gas-phase reaction Nb((CH3)3CN)(N(CH3)2)3 → Nb(N(CH3)2)3 + (CH3)3CN; ωB97M(2)//PBE0-D3(BJ) (remark: not checked against measurements; a species has a lower, rearranged form); ΔHr(T = 298 K) 571.2 kJ/mol
gas-phase reaction Al(hfac)I2 → AlI2 + hfac, hfac: hexafluoroacetylacetonate; ωB97M-V//PBE0-D3(BJ) (remark: not checked against measurements); ΔHr(T = 298 K) 552.6 kJ/mol
gas-phase reaction BCl3 + (CH3)2NNH2 → BCl2NHN(CH3)2 + HCl; PBE0-D3(BJ)//ωB97X-D3(BJ); ΔHr(T = 298 K) -56.3 kJ/mol
gas-phase protolysis Ir(MeCp)(cod) + CH3OH → Ir(CH3O)(cod) + MeCpH, MeCpH: 1-methylcyclopentadiene, cod: 1,5-cyclooctadiene; PW6B95-D3(BJ)//ωB97X-D3(BJ) (remark: the same calculation in ωB97M-V missed its lab check on transition metals' reaction enthalpies); ΔHr(T = 298 K) 186.7 kJ/mol
gas-phase protolysis Ni(tmeda)Cl2 + N2H4 → Ni(NH2NH)(tmeda)Cl + HCl, tmeda: tetramethylethylenediamine; PBE0-D3(BJ)//ωB97X-D3(BJ) (remark: the same calculation in ωB97M-V missed its lab check on transition metals' reaction enthalpies; a ground state's spin is unsure); ΔHr(T = 298 K) 141.5 kJ/mol
gas-phase reaction Pt(MeCp)HMe2 → Pt(MeCp)Me + CH4; r2SCAN-D4//PBE0-D3(BJ) (remark: not checked against measurements; a ground state's spin is unsure); 298 K reaction enthalpy 101.1 kJ/mol
homogeneous gas reaction in which SiH(CH3)3 and SiH2Cl2 swap ligands to yield SiHCl(CH3)2 and SiH2ClCH3; ωB97M-V//ωB97X-D3(BJ) (remark: not checked against measurements); ΔHr(T = 298 K) -20.7 kJ/mol; molar Gibbs energy change on reaction at 100 °C and a pressure of 1 bar -26.2 kJ/mol; molar Gibbs energy change on reaction at 200 °C and a pressure of 1 bar -27.7 kJ/mol; molar Gibbs energy change on reaction at 300 °C and a pressure of 1 bar -29.3 kJ/mol; molar Gibbs energy change on reaction at 400 °C and a pressure of 1 bar -30.8 kJ/mol
gas-phase reaction CH3N(CH3)CHCH2 → CH3NCHCH2 + CH3; optB88-vdW//PBE0-D3(BJ); ΔHr(T = 298 K) 274.0 kJ/mol
gas-phase reaction NiI2 → NiI + I; ωB97M-V//PBE0-D3(BJ) (remark: not checked against measurements; spin-orbit coupling is treated only roughly); ΔHr(T = 298 K) 210.0 kJ/mol
the gas-phase protolysis Mo(N(CH3)2)4 + CH3OH → Mo(N(CH3)2)3(CH3O) + HN(CH3)2; PW6B95-D3(BJ)//ωB97X-D3(BJ) (remark: the same calculation in ωB97M-V missed its lab check on transition metals' reaction enthalpies); ΔHr(T = 298 K) -16.5 kJ/mol
the gas-phase reaction In(OiPr)3 + H2O → In(OH)(OiPr)2 + iPrOH; ωB97M(2)//PBE0-D3(BJ) (remark: not checked against measurements); 298 K reaction enthalpy 8.1 kJ/mol
gas-phase reaction Ti(iBu)4 → TiH(iBu)3 + Me2C=CH2; PBE0-D3(BJ) (remark: not checked against measurements); 298 K reaction enthalpy 125.4 kJ/mol; entropy of reaction at 298 K and 1 bar 171 J/(mol K)
gas-phase reaction Al(N(CH3)2)Br2 → Al(N(CH3)2)Br + Br; PBE0-D3(BJ) (remark: not checked against measurements); ΔHr(T = 298 K) 412.3 kJ/mol; entropy of reaction at 298 K and 1 bar 141 J/(mol K)
gas-phase oxidative addition NbCp(CO)3 + HCl → NbHCpCl(CO)3; PBE0-D3(BJ)//ωB97X-D3(BJ) (remark: the same calculation in ωB97M-V missed its lab check on transition metals' reaction enthalpies); ΔHr(T = 298 K) -156.2 kJ/mol
gas-phase reaction Se(vinyl)2 → SeH(vinyl) + C2H2; PBE0-D3(BJ) (remark: not checked against measurements); 298 K reaction enthalpy 168.9 kJ/mol; entropy of reaction at 298 K and 1 bar 142 J/(mol K)
gas-phase reaction Ru(dmbd)(CO)2 + Si(NH2)(OSiH3)3 → RuH(NHSi(OSiH3)3)(dmbd)(CO)2, second reactant: a molecular model of an amino group on oxide; surface modeled: silicon oxynitride; dmbd: 2,3-dimethylbutadiene; PW6B95-D3(BJ)//ωB97X-D3(BJ) (remark: not checked against measurements); ΔHr(T = 298 K) 19.6 kJ/mol
gas-phase reaction SiH(CH3)3 → SiH(CH3)2 + CH3; CCSD(T)//PBE0-D3(BJ) (remark: not checked against measurements); ΔHr(T = 298 K) 379.6 kJ/mol
the gas-phase reaction AlH2(vinyl) → AlH3 + C2H2; PBE0-D3(BJ) (remark: not checked against measurements); 298 K reaction enthalpy 204.5 kJ/mol; entropy of reaction at 298 K and 1 bar 119 J/(mol K)
gas-phase reaction Al(CH2CHCH2)I2 → AlHI2 + CH2CCH2; r2SCAN+rVV10//PBE0-D3(BJ) (remark: not checked against measurements); ΔHr(T = 298 K) 175.5 kJ/mol
gas-phase abstraction Ru(CH2CHCHCH2)(PhEt) + OH → Ru(cyclo[C(CH2CH2)CHCHCHCHCH])(CH2CHCHCH2) + H2O, PhEt: ethylbenzene; PBE0-D3(BJ)//ωB97X-D3(BJ) (remark: the same calculation in ωB97M-V missed its lab check on transition metals' reaction enthalpies); ΔHr(T = 298 K) -70.0 kJ/mol
the gas-phase reaction Al(iPr-amd)3 + H2O → Al(OH)(iPr-amd)2 + HiPr-amd, iPr-amd: N,N'-diisopropylacetamidinato; ωB97M-V//PBE0-D3(BJ) (remark: not checked against measurements); 298 K reaction enthalpy 4.4 kJ/mol; ΔGr at 298 K and 1 bar -23 kJ/mol; ΔGr at 500 K and 1 bar -40 kJ/mol; ΔGr at 700 K and 1 bar -57 kJ/mol
vapor-phase SiH2 insertion into a bond of Si(CH3)4 producing CH3SiH2Si(CH3)2CH3; CCSD(T)//ωB97X-D3(BJ); ΔHr(T = 298 K) -211.2 kJ/mol
gas-phase reaction Ni(Me-amd)2 → Ni(Me-amd) + Me-amd, Me-amd: N,N'-dimethylacetamidinate; ωB97M-V//PBE0-D3(BJ) (remark: not checked against measurements; unsure, as CCSD(T) disagrees); ΔHr(T = 298 K) 346.1 kJ/mol
gas-phase reaction HN(CH3)2 + SiH(NH2)3 → H2 + Si(NH2)3(N(CH3)2), second reactant: a molecular model of a hydride on nitride; surface modeled: silicon nitride; CCSD(T)//ωB97X-D3(BJ) (remark: not checked against measurements); ΔHr(T = 298 K) -63.0 kJ/mol